First-principles data

At the r2SCAN+U level, MnNa2O15P5 in P21/m shows a mean Bader atomic volume of sodium of 9.1 Å3, a mean Bader atomic volume of manganese of 7.8 Å3, a mean Bader atomic volume of phosphorus of 2.9 Å3 and a mean Bader atomic volume of oxygen of 16.6 Å3.
According to r2SCAN+rVV10, C6H5IO in P212121 has a size of the I NMR quadrupolar coupling C_Q of 1781 MHz and a highest pure quadrupole resonance frequency of iodine of 534 MHz.
According to r2SCAN+rVV10, Ag2Se4Te in Pbam has a R(450 nm) of 44 %, a R(550 nm) of 47 %, a R(633 nm) of 50 % and a R(650 nm) of 50 %.
At the r2SCAN+rVV10 level, Ba3Ge4P6 in P21/m shows a volume of 25.2 Å^3/atom.
At the r2SCAN+rVV10 level, C32H28Cl4CuN6O2 in P-1 shows an electron effective mass along b of 6.9 m_e and a conduction-band effective mass 7° off the bc-plane normal of 28 m_e.
According to r2SCAN meta-GGA, Ni2Pt in Immm has a real relative permittivity (n² − k²) at 633 nm of -17 and an Im(ε) at 633 nm of 25.
At the r2SCAN meta-GGA level, AlLaPd in P-62m shows an ε″ (interband, 3 eV) of 11 and an ε″ (interband, 5 eV) of 8.2.
According to r2SCAN meta-GGA, Ba3Al2Ge4 in C2/m has a ΔH_f of -0.61 eV/atom.
According to r2SCAN meta-GGA, B2K3O6Yb in Pnnm has an abs(m_spin) on Yb (SOC) of 0.85 μ_B and a net spin magnetic moment including spin–orbit interaction of 0.91 μB per formula unit.
According to r2SCAN meta-GGA, MgGa2TiO6 in R3 has a m_e* (∥ ab) of 3.3 m_e and an effective electron mass in the c direction of 16 m_e.
According to r2SCAN+rVV10, C13H11NS2 in P-1 has an average electron effective mass of 5.40 m_e.
According to r2SCAN meta-GGA, Bi4O9Zn in P2/c has a slope of E_g versus pressure of 28.0 meV/GPa, a calculated V(dE_g/dV) of -2.35 eV, a calculated volume deformation potential of the minimum direct band gap of -2.41 eV and a B of 84.1 GPa.
At the r2SCAN meta-GGA level, Pd2US4 in I41/a shows a Pd–S nearest-neighbor distance of 2.33 Å and a U–S nearest-neighbor distance of 2.80 Å.
At the r2SCAN shifted to the HSE06 gap level, Be2Cs2O5Rb4 in C2/m shows a refractive index along the b axis at 589 nm of 1.77, an index of refraction at 589 nm almost perpendicular to the ab-plane of 1.78 and a refractive index at 589 nm for light polarized at 6° to a of 1.80.
According to r2SCAN meta-GGA, AuBa2Pt in P21/m has a Pt–Au nearest-neighbor distance of 3.02 Å and a Ba–Pt nearest-neighbor distance of 3.27 Å.
At the r2SCAN meta-GGA level, Nb2V4Co3N3 in C2/c shows a net magnetization of 0.43 μ_B/atom.
At the r2SCAN+U+rVV10 level, MnPuI6 in P-31m shows a size of the I NMR quadrupolar coupling C_Q of 398 MHz and a highest pure quadrupole resonance frequency of iodine of 106 MHz.
According to r2SCAN meta-GGA, Ca2P3Pt7V in I-4m2 has an elastic stiffness constant C11 of 240 GPa, an elastic stiffness constant C12 of 120 GPa, an elastic stiffness constant C13 of 128 GPa, an elastic stiffness constant C33 of 259 GPa, an elastic stiffness constant C44 of 66.0 GPa and an elastic stiffness constant C66 of 39.0 GPa.
According to r2SCAN+rVV10, ordered CsI0.625Br0.375 in R-3m has a Cs 5p orbital occupancy per atom of 6.0, a Cs 5p-band center vs. VBM (occupied states) of -6.78 eV, an I 5p orbital occupancy per atom of 5.8, an I 5p-band center vs. VBM (occupied states) of -0.29 eV, a Br 4p orbital occupancy per atom of 5.8 and a Br 4p-band center vs. VBM (occupied states) of -0.77 eV.
According to r2SCAN meta-GGA, CaCoMg14 in Pm has a size of the Co NMR quadrupolar coupling C_Q of 26.6 MHz and a highest pure quadrupole resonance frequency of cobalt of 5.22 MHz.
According to r2SCAN meta-GGA, Ag9AlS6 in P1 has a shear modulus of elasticity of 11.9 GPa, an E of 33.6 GPa, a Poisson's ratio of 0.41, a mass density of 6.28 g/cm³, a B of 63.0 GPa and an A_U of 0.74.
According to HSE06 hybrid DFT, SnV2O6 in C2/m has a calculated min. direct gap of 1.71 eV.
According to r2SCAN meta-GGA, CdCePd in P-62m has a J_s of 0.20 T and an electron spin polarisation at ε_F of 18 %.
At the r2SCAN meta-GGA level, BaCuO5Yb2 in Pnma shows an electron effective mass along b of 16 m_e and an effective electron mass in the c direction of 34 m_e.
According to r2SCAN+rVV10, CeLi3Se8U3 in R-3m has a ΔH_f of -1.60 eV/atom.
According to r2SCAN meta-GGA, Al2Ga5Zn2 in P-1 has a B_0 of 64 GPa.
At the r2SCAN meta-GGA level, Cu4LaP2 in R-3m shows a real relative permittivity (n² − k²) at 633 nm of 8.0 and an Im(ε) at 633 nm of 20.
At the r2SCAN meta-GGA level, Mg11PdY in C2/m shows a bulk resistivity times mean free path along the axis where the product is largest of 16.3 ×10⁻¹⁶ Ω m².
According to r2SCAN meta-GGA, Bi4Pd4Zr3 in I-42m has an average QTAIM charge of Zr of 1.65 e, an average QTAIM charge of Pd of -1.01 e and an average QTAIM charge of Bi of -0.22 e.
According to r2SCAN+rVV10, H6I2MgN2 in C2/m has a B_0 of 16 GPa.
According to r2SCAN meta-GGA, Ge2HfK2O7 in C2/c has a potassium electric field gradient (V_zz) of 1.70 ×10²¹ V/m², an EFG asymmetry parameter η at the K site of 0.20, a size of the K NMR quadrupolar coupling C_Q of 2.48 MHz, a highest pure quadrupole resonance frequency of potassium of 1.25 MHz, a hafnium electric field gradient (V_zz) of 7.81 ×10²¹ V/m² and an EFG asymmetry parameter η at the Hf site of 0.98.
According to r2SCAN+rVV10, FrH2Rb in P4/mmm has an energy separation ΔE to the next valence band of 0.31 eV.